Calculated properties

Task: estimate the r2SCAN+D3(BJ) result for monoclinic HfZr3Sn2S4Se8 (Cm).
Answer: hole mass (harmonic mean over directions) 0.297 m_e and energy of mixing from Hf2SnS2Se4 and Zr2SnS2Se4 in the P3m1 structure 1.086 meV/atom

Q: What does DFT (PBEsol) give for MgBeSn2P4 (I-4)?
A: The hole mass (harmonic mean over directions) is 0.244 m_e, the shear modulus (Hill average) is 35.40 GPa, the Young's modulus (Hill average) is 90.66 GPa, the elastic constant C11 is 96.55 GPa, the elastic constant C12 is 53.62 GPa and the elastic constant C13 is 52.90 GPa.

Task: estimate the r2SCAN meta-GGA result for rhombohedral Ba2AuO2Br (R-3m) (remark: doubtful).
Answer: hole mass (harmonic mean over directions) 4.553 m_e

Task: estimate the r2SCAN+D3(BJ) result for a sheet of ThNAt (P4/nmm) (1 layer).
Answer: hole mass (harmonic mean over directions) 0.429 m_e

Q: What does optB88-vdW give for orthorhombic CsMgAgS2 (Cmme) (remark: doubtful)?
A: The hole mass (harmonic mean over directions) is 0.815 m_e.

Q: What does r2SCAN meta-GGA give for Ca4H6BrCl (C2/m)?
A: The hole mass (harmonic mean over directions) is 0.270 m_e, the shear modulus (Hill average) is 29.49 GPa, the Young's modulus (Hill average) is 72.97 GPa, the energy of mixing from Ca2H3Br and Ca2H3Cl in the P-3m1 structure is 2.736 meV/atom, the Poisson's ratio (Hill average) is 0.237 and the longitudinal speed of sound in a polycrystal is 5.653 km/s.

Task: estimate the r2SCAN meta-GGA result for orthorhombic ScNbCo2Sb2 (Pmn21).
Answer: hole mass (harmonic mean over directions) 1.107 m_e

Task: estimate the HSE06 hybrid DFT result for tetragonal distrontium silicate (I4/mmm) (remark: doubtful).
Answer: hole mass (harmonic mean over directions) 1.155 m_e

Task: estimate the mTASK result for monoclinic RbBr2Cl (Cm) (remark: doubtful).
Answer: hole mass (harmonic mean over directions) 2.510 m_e

Task: estimate the HSE06 hybrid DFT result for NaSrAs (F-43m) (remark: doubtful).
Answer: hole mass (harmonic mean over directions) 3.906 m_e

Task: estimate the DFT (PBEsol) result for tetragonal MgHgPbSiP4 (I-4).
Answer: hole mass (harmonic mean over directions) 0.220 m_e, shear modulus (Hill average) 28.68 GPa, Young's modulus (Hill average) 75.14 GPa, elastic constant C11 89.49 GPa, elastic constant C12 52.97 GPa and elastic constant C13 53.74 GPa

Task: estimate the PBEsol+D3(BJ) result for a nanosheet of rhombohedral BiSbSeTe2 (R3m) (1 layer thick).
Answer: hole mass (harmonic mean over directions) 0.379 m_e

Task: estimate the vdW-DF2 result for Pb4CdS5 (Immm).
Answer: hole mass (harmonic mean over directions) 0.353 m_e

Task: estimate the DFT-LDA result for LuGaO3 (R-3c).
Answer: hole mass (harmonic mean over directions) 1.408 m_e

Task: estimate the r2SCAN+D3(BJ) result for a nanosheet of monoclinic Sb6S4Te5 (Cm) (thickness of 2 layers).
Answer: hole mass (harmonic mean over directions) 0.691 m_e

Q: What does rVV10 give for a nanosheet of orthorhombic YSI (Pmmn) (1 layer thick)?
A: The hole mass (harmonic mean over directions) is 0.452 m_e.

Task: estimate the r2SCAN+rVV10+SOC result for trigonal Sn2PtSe6 (P-31m).
Answer: hole mass (harmonic mean over directions) 0.356 m_e

Q: What does HISS give for monoclinic Cd3Al2GaBi3Te3 (Cm)?
A: The hole mass (harmonic mean over directions) is 0.070 m_e and the energy of mixing from CdAlBiTe and CdGaBiTe in the R3m structure is 1.269 meV/atom.

Task: estimate the LDA+U result for Ca2MnBr6 (C2/m) (remark: doubtful).
Answer: hole mass (harmonic mean over directions) 1.429 m_e

Q: What does DFT (PBEsol) give for orthorhombic RbLi2F3 (Immm) (remark: doubtful)?
A: The hole mass (harmonic mean over directions) is 2.205 m_e.

Q: What does vdW-DF2 give for monoclinic Mo3Se2S2Te2 (Cm)?
A: The hole mass (harmonic mean over directions) is 1.111 m_e and the energy of mixing from Mo3S4Te2 and Mo3Se4Te2 in the Cm structure is 8.819 meV/atom.

Task: estimate the rVV10 result for triclinic As4SO3 (P1) (remark: doubtful: the gap is so narrow that the bands may be inverted).
Answer: hole mass (harmonic mean over directions) 0.669 m_e

Task: estimate the OFR2 result for monoclinic Al4Te3S3 (Cm) (remark: doubtful).
Answer: hole mass (harmonic mean over directions) 1.455 m_e

Q: What does DFT (PBEsol) give for tetragonal LuAlH5F (I4mm)?
A: The hole mass (harmonic mean over directions) is 0.649 m_e and the highest zone-centre vibration of the computed cell is 1969 cm⁻¹.